Task: estimate the RPBE-D3//r²SCAN+rVV10 result for SiH3(NMe2) adsorbed on bare 4H-SiC(11-20) (coverage 0.93 per nm², reacted: split into SiC2H8N (on C and Si) and H (on Si), 1 Si-H bond opened) (remark: the same calculation in r2SCAN+rVV10 missed its lab check; other products may be lower).
Answer: reaction energy for chemisorption from the gas, with reaction at the surface (negative = exothermic) -3.95 eV